Simulation summary

Task: estimate the r2SCAN result for Sc2ZnGeO6 (R3).
Answer: lowest optical phonon at the zone centre (negative if imaginary) 105.0 cm⁻¹, mean electronic relative permittivity 4.278, long-wavelength refractive index (mean over directions) 2.068 and birefringence (extraordinary less ordinary index) -0.046